First-principles data

According to PW91, ZrNbSi2 (Pmmm, orthorhombic) has a theoretical bandgap of 0.00 eV. According to DFT-PBEsol, InGaO2 (P63/mmc, hexagonal) has a ρ of 7.087 g cm⁻³, an average nearest-neighbor distance of 2.066 Å, a length of lattice vector a of 2.994 Å, a c of 13.07 Å and a ⟨d_NN⟩ (Ga site, 6-fold coordination) of 2.002 Å. At the DFT-PBE level, CuInPI (I212121, orthorhombic) (remark: doubtful: the gap is so narrow that the bands may be inverted) shows a harmonic mean of the directional hole effective masses of 0.182 mₑ. At the DFT-r2SCAN level, Co3Ni2Si10 (R-3m, rhombohedral) (-1% [1-100] uniaxial strain) shows a density of states within about 0.4 eV of the Fermi energy of 0.209 states/eV per atom, a ΔE vs. the undeformed cell of 0.849 meV per atom and a σ (uniaxial, tension positive) of -2.267 GPa. At the DFT-PBE level, GaAl2N3 (P3m1) (+1% uniaxial strain along [0001]) shows a cell volume per atom of 11.3 Å³ per atom. According to DFT-PBE, Lu3Si2F (P-4m2, tetragonal) has a density of states within about 0.2 eV of the Fermi energy of 0.788 states/eV per atom. According to rev-vdW-DF2, HfTe2 (P-3m1, trigonal) has a bulk elastic modulus of 28 GPa. According to DFT-PBEsol, RhCo (R-3m, rhombohedral) (biaxial ε_∥ = -1%, (11-20) plane) has a cell volume per atom of 12.0 Å³ per atom.